DFT results

V3Mo (Fm-3m) by r²SCAN → E<sub>form</sub> -0.07 eV/atom
ReAlGe (#107) by r²SCAN → bulk elastic modulus 207 GPa
Hf3ZrN4 (P63/mmc) by r²SCAN → Fermi-surface variation of the superconducting energy gap Δ calculated with r2SCAN 59 %, ξ<sub>clean</sub> (r²SCAN) 124 nm, clean-limit London penetration depth (r2SCAN) 62 nm, r2SCAN-calculated λ × mean-squared phonon energy 828 meV², electron-phonon-coupling-weighted log-average phonon energy 23.1 meV
NaZnAs (P4/nmm) by rev-vdW-DF2 → calculated density 4.44 g/cm³, decomposition energy ΔE<sub>d</sub> (compound minus competing phases) -86 meV/atom